First-principles data

Within r2SCAN, Nb$_2$MoRu (space group Fm$\bar{3}$m, cubic) is found to have a density of states within about 0.2 eV of the Fermi energy of 0.454 states/eV per atom, a mean Fermi velocity ⟨v$_F$⟩ of 4.057 10⁵ m/s, an isotropically averaged Drude plasma energy of 4.760 eV and a directionally averaged resistivity–mean free path product of 14.04 10⁻¹⁶ Ω m².
Ta$_4$CuAu$_2$ (space group Cmmm, orthorhombic) (constrained to the Ta$_4$CuNi$_2$ lattice) was studied in PBEsol, where its density of states within about 0.2 eV of the Fermi energy equals 0.622 states/eV per atom.